{"compound": "MnPtP", "space_group": "F-43m", "method": "PBE", "remark": "without LO-TO splitting", "ω_max(Γ) [cm-1]": 218}
{"compound": "monoclinic WMoTe4", "space_group": "No. 6", "system": "+3% (001) biaxial strain, out-of-plane dimension fixed", "method": "LDA", "DOS within ~0.4 eV of E_F [states/eV per atom]": 0.379}